First-principles data

Calculations on monoclinic Hf0.5Zr0.5O2 (P21/c) alloyed with Ga and P at 6.25% and 6.25% of the metal sites, respectively (fully relaxed, single Hf14Zr14Ga2P2O64 SQS) with HSE06 on r2SCAN+rVV10 geometries (remark: not checked against measurements) yield an energy relative to the polar Pca21 phase of -75.5 meV per formula unit.
Calculations on a C atom (bonded to O and Co; one of 2 alike) of intact adsorbed Co(CO)3(NO) on Ir(111)-(2×2) with 0.25 ML of O in fcc sites (at a coverage of 0.98/nm²) with PBEsol ΔSCF on r2SCAN+rVV10 geometries (remark: its lab check passed, but had no case like this; partly dissociated, with a bond stretched by over 18%; at best metastable, as a reacted form is lower) yield a core-level C 1s binding energy (from the Fermi level, calibrated to one measured line) of 286.08 eV.
Calculations on a nearest-neighbor O_i–Hf_Si pair in beta-trisilicon tetranitride (charge -1, spin 1/2, about C1 symmetry, nucleus: Hf with 4 N at 1.99 to 2.08 Å and 1 O at 2.04 Å, part of the defect, 2.04 Å from the atom with the most spin) with r2SCAN on HSE06 geometries (remark: this charge is never the stable one) yield a net spin on the atom (in its Voronoi cell) of -0.011 electrons.
Calculations on an O atom (in O2; bonded to O; accepting an H bond from N) of reacted O3 (split into H2NO (with NH2 from the slab, with no bond to the surface) and O2 (on Si)) on α-cristobalite SiO2(101) with 4.9 NH2 per nm² (coverage 0.61 per nm²) with r2SCAN ΔSCF on r2SCAN+rVV10 geometries (remark: not checked against measurements; one of several forms of this termination; the surface is metastable, as it has a lower form; other products may be lower; less sure, as electrons probably drifted into a level that the hole pulls down) yield a core-level O 1s binding-energy shift (relative to O bonded to 2 O in gaseous O3) of -10.64 eV and a final-state (screening) part of the O 1s shift (relative to O bonded to 2 O in gaseous O3) of -3.19 eV.
Calculations on the reaction O-H* + ZnCl2 → O-ZnCl* + HCl (first ligand exchange) on hydroxylated monoclinic HfO2(-111), with 2.3 terminal OH and 2.3 bridging OH per nm² (1.31 nm² cell) with transition-state theory on HSE06-D3(BJ)//r2SCAN+rVV10 (remark: r2SCAN+rVV10 missed its lab check on barriers; the products lie above the transition state) yield a log10 of the rate constant of crossing the barrier in s⁻¹ (from the adsorbed state, 100 °C) of -17.5, a log10 of the rate constant of crossing the barrier in s⁻¹ (from the adsorbed state, 200 °C) of -10.9, a log10 of the rate constant of crossing the barrier in s⁻¹ (from the adsorbed state, 300 °C) of -6.6 and a log10 of the rate constant of crossing the barrier in s⁻¹ (from the adsorbed state, 400 °C) of -3.6.
With HSE06 ΔSCF on r2SCAN geometries, we obtain for a nearest-neighbor V_As–C_As pair in aluminium arsenide (AlAs) (charge 0, atom: Al with 1 C at 1.95 Å and 2 As at 2.46 Å, 1.9 Å from the defect) (remark: such values missed their lab check, which had only other elements; one k-point can split like atoms by about 0.3 eV) a core-level Al 2p binding-energy shift (relative to the perfect crystal) of 0.55 eV.
Calculations on monoclinic (P21/c) Hf0.25Zr0.75O2 with Si on 6.25% of the cation sites (stress-free, one quasi-random Zr23Hf7Si2O64 cell) with HSE06 on r2SCAN+rVV10 geometries (remark: not checked against measurements) yield a calculated band gap (counting any defect levels) of 5.45 eV.
Calculations on a nearest-neighbor H_i–Y_Zr pair in ordered Hf0.5Zr0.5O2 in Pc (polar orthorhombic phase, Hf and Zr in alternate (001) planes, charge -1, spin 1/2, about C1 symmetry, nucleus: Y with 7 O at 2.15 to 2.36 Å and 1 H at 2.69 Å, part of the defect, 5.09 Å from the atom with the most spin) with PBEsol on HSE06 geometries (remark: hardly checked against measurements for such a metal; this charge is never the stable one; the isotropic part lacks core polarization) yield an isotropic ⁸⁹Y hyperfine coupling a of 0.79 MHz and an axial ⁸⁹Y hyperfine coupling b (A∥ = a + 2b) of -0.11 MHz.
With r2SCAN+rVV10, we obtain for an MFM capacitor at V = 0 (film: Pca21 HfO2 (001), both electrodes: TiN (111) with Ti termination) (8 cation planes thick, rock-salt TiN strained to fit the film, abrupt single-domain model, polarization counted from cubic fluorite, with 1 O removed for each outermost cation at its top interface, polarized away from the top interface, at the interface that the polarization points toward) (remark: not checked against measurements) an areal density of contacts from the film's O to the electrode's Ti of 12.7 per nm², a shortest length of contacts from the film's O to the electrode's Ti of 1.97 Å, a mean length of contacts from the film's O to the electrode's Ti of 2.12 Å, an areal density of contacts from the film's Hf to the electrode's Ti of 28.0 per nm², a shortest length of contacts from the film's Hf to the electrode's Ti of 2.84 Å and a mean length of contacts from the film's Hf to the electrode's Ti of 3.30 Å.
With r2SCAN+rVV10, we obtain for the reaction Si-Si + H2 → Si-H + H-Si of one molecule with one Si-Si bond in glassy SiO_x at x = 1.5 (Si44O66 structural model) (d(Si–Si) = 2.36 Å, bond selected for a low-lying TS and product, attacked Si bonded to 2 O + 2 Si, leaving Si bonded to 2 O + 2 Si, angles 100°, 101°, 108° to the bond) (remark: this method missed its lab check on reaction energies; the glass is a bond-switching model) a reaction energy (from the free gas and the empty glass, negative if favourable) of -0.79 eV.
Calculations on the Pd_i defect in ordered ZnSe0.25S0.75 in P-43m (chemically ordered alloy) with DFT-HSE06 (remark: a lower state may be missing; a charge may not be stable; this method missed its lab check) yield a highest stable charge of 2 e.
With PBEsol on HSE06 geometries, we obtain for a nearest-neighbor F_i–Mg_Ga pair in gallium mononitride (GaN) (charge -1, spin 1/2, about Cs symmetry, nucleus: Ga with 4 N at 1.95 to 1.96 Å, 2.7 Å from the atom with the most spin) (remark: the isotropic part lacks core polarization) an isotropic ⁶⁹Ga hyperfine coupling a of -12.5 MHz and an axial ⁶⁹Ga hyperfine coupling b (A∥ = a + 2b) of 0.86 MHz.
With PBEsol at r2SCAN's lattice, we obtain for a nearest-neighbor Ge_La–Al_La pair in A-lanthanum sesquioxide (charge -3, at a 4-fold site of O, C1 symmetry, local vibrational mode: the 2nd highest of 4, mainly a stretch of O-Al) (remark: its lab check passed, but had no case like this) a harmonic wavenumber of 654 cm-1.
With DFT-r2SCAN, we obtain for Na diffusion via vacancies in metallic silver (Ag) in Fm-3m (Ag-site substitutional–vacancy pair, vacancy also on the Ag site) a Bader charge of Na (in the lowest state) of 0.78 e, a magnetic moment of Na (in the lowest state) of 0 μB, a relaxation volume (in the lowest state) of -1.1 Å³ and a shortest Na-Ag distance (in the lowest state) of 2.87 Å.
With LAK on r2SCAN geometries, we obtain for an In atom (bonded to 4 O; to 5 O without the defect; 3.96 Å from the defect) at interstitial H (charge +1; as a hydroxyl; nearest metals In at 2.6 Å, In at 2.6 Å, Zn at 2.7 Å, In at 2.8 Å and In at 3.3 Å) in amorphous In-Ga-Zn oxide (In:Ga:Zn = 10:1:1) (remark: such values missed their lab check, which had only other elements; a learned potential made the glass) a quadrupole coupling C_Q of ¹¹⁵In of -295 MHz.
With RPBE on r2SCAN+rVV10 geometries, we obtain for a metal-ferroelectric-metal stack of (111)-oriented Pca2_1 Hf0.5Zr0.5O2 and Pt(111) electrodes at zero bias (6 cation planes thick, ordered alloy, fcc Pt strained to fit the film, abrupt single-domain model, polarization counted from cubic fluorite, with 1 O removed for each outermost cation at its top interface, polarized away from the top interface) (remark: not checked against measurements) an out-of-plane electric field in the film (negative if it opposes the polarization) of 4.6 MV/cm.